Calculated properties

formula; system; functional; remark; standard reduction potential vs. SHE [V]
aqueous half-reaction [Sb(OH)5(H2O)] + 2 H⁺ + 2 e⁻ ⇌ [Sb(OH)3] + 3 H2O; -; PBE0-D3(BJ)/SMD//B3LYP-D4 with no outer waters; "the same calculation in ωB97M-V/SMD missed its lab check; the method's mean absolute error on like measurements is 0.38 V"; 0.84
aqueous half-reaction [NiCl3(H2O)3] + e⁻ ⇌ [NiCl3(H2O)3]⁻; -; PBE0-D3(BJ)/SMD//B3LYP-D4 with 12 explicit outer waters; "the method's mean absolute error on like measurements is 0.19 V; spin-contaminated"; 2.30
2-electron reduction of [SnCl₃(H₂O)₃]⁺ to [SnCl₃]⁻ and 3 H₂O in aqueous solution; -; ωB97M-V/C-PCM//B3LYP-D4 with no outer waters and a literature proton hydration energy; the same calculation in ωB97M-V/SMD missed its lab check; 0.89
half-reaction [RuF₂(H₂O)₄]⁺(aq) + e⁻ → [RuF₂(H₂O)₄](aq); -; r2SCAN-D4/SMD//B3LYP-D4 with no outer waters and a literature proton hydration energy; "the same calculation in ωB97M-V/SMD missed its lab check; the method's mean absolute error on like measurements is 0.26 V"; -0.76
aqueous half-reaction [Pt(OH)2(H2O)4]²⁺ + 2 H⁺ + 2 e⁻ ⇌ [Pt(H2O)4]²⁺ + 2 H2O; -; r2SCAN-D4/SMD//B3LYP-D4 with no outer waters; "the same calculation in ωB97M-V/SMD missed its lab check; the method's mean absolute error on like measurements is 0.26 V"; 0.90
aqueous half-reaction [MoO2Cl(OH)2]²⁻ + H2O + H⁺ + e⁻ ⇌ [MoCl(OH)5]²⁻; -; r2SCAN-D4/SMD//B3LYP-D4 with no outer waters; "the same calculation in ωB97M-V/SMD missed its lab check; the method's mean absolute error on like measurements is 0.26 V"; -0.60
aqueous half-reaction [CuI(H2O)4]⁺ + e⁻ ⇌ [CuI(H2O)3] + H2O; -; ωB97M-V/SMD//B3LYP-D4 with 12 explicit outer waters; the method's mean absolute error on like measurements is 0.19 V; 0.48
aqueous half-reaction [Cu(C2H3N3)2(H2O)3]²⁺ + e⁻ ⇌ [Cu(C2H3N3)2(H2O)]⁺ + 2 H2O; ligand, in any protonation state: 1,2,4-triazole; r2SCAN-D4/SMD//B3LYP-D4 with 12 explicit outer waters; the method's mean absolute error on like measurements is 0.30 V; 0.12
aqueous half-reaction [MoO2Cl2(OH)]²⁻ + H2O + H⁺ + e⁻ ⇌ [MoCl2(OH)4]²⁻; -; r2SCAN-D4/SMD//B3LYP-D4 with 12 explicit outer waters; the method's mean absolute error on like measurements is 0.30 V; -0.22
aqueous half-reaction [MoOF2(OH)2]⁻ + H2O + e⁻ ⇌ [MoF2(OH)4]²⁻; -; ωB97M-V/SMD//B3LYP-D4 with 12 explicit outer waters; the method's mean absolute error on like measurements is 0.19 V; -0.65
aqueous half-reaction [SnCl(H2O)5]³⁺ + 2 e⁻ ⇌ [SnCl(H2O)3]⁺ + 2 H2O; -; ωB97M-V/SMD//B3LYP-D4 with 12 explicit outer waters; the method's mean absolute error on like measurements is 0.19 V; 0.27
half-reaction [RuF(OH)₂(H₂O)₃]⁺(aq) + H⁺(aq) + e⁻ → [RuF(OH)(H₂O)₄]⁺(aq); -; PBE0-D3(BJ)/SMD//B3LYP-D4 with no outer waters; "the same calculation in ωB97M-V/SMD missed its lab check; the method's mean absolute error on like measurements is 0.38 V"; 0.90